[HSE06+D3] lead monosulfide (PbS) in Pnma: calculated E_g = 1.7 eV [experiment: PbS (Fm-3m): band gap 0.41 eV (bulk)]
[r2SCAN meta-GGA] ZnGa2GeN4 in I-4: formation energy per atom = -0.5 eV per atom